## pristine (100) surface of TiN, bis(1-dimethylamino-2-propoxo)copper adsorbed, surface cell area 1.78 nm²
transition-state theory on optB88-vdW//r2SCAN+rVV10 results
remark: not checked against measurements; the adsorbed molecule has a nearly broken bond
Arrhenius activation energy of molecular desorption (250 °C): 4.28 eV
log10 of the rate constant of molecular desorption in s⁻¹ (150 °C): -31.0
log10 of the rate constant of molecular desorption in s⁻¹ (250 °C): -21.2
log10 of the rate constant of molecular desorption in s⁻¹ (350 °C): -14.6
log10 of the rate constant of molecular desorption in s⁻¹ (450 °C): -9.9

## amorphous SiO2 with a methylated surface, used as a model of SiOCH, having 2.8 Si-CH3 and 1.4 OH per square nanometer, (1,3-cyclohexadiene)(methylcyclopentadienyl)iridium adsorbed on a full inhibitor layer of (dimethylamino)trimethylsilane (bound by SiMe3(NMe2) + H* → SiC3H9* + C2H7N; 0.7 per nm²), surface cell area 1.45 nm²
transition-state theory on r2SCAN+rVV10 results
remark: not checked against measurements; one patch of a glass that a learned potential made; the slab may have a lower form; with estimated vibrations
Arrhenius activation energy of molecular desorption (250 °C): 0.55 eV
log10 of the prefactor of molecular desorption in s⁻¹ (250 °C): 18.3
log10 of the rate constant of molecular desorption in s⁻¹ (150 °C): 11.7
log10 of the rate constant of molecular desorption in s⁻¹ (250 °C): 12.9